Computed values

Sc2ZnSb4 (space group No. 115), +0.8% biaxial strain in the (001) plane | PBEsol | mean in-plane stress, positive in tension: 0.795 GPa
Ba4Mg4AsP3O2 (space group No. 38), -4.5% biaxial strain in the (010) plane, other dimensions held | PBEsol | mean in-plane stress, positive in tension: -7.447 GPa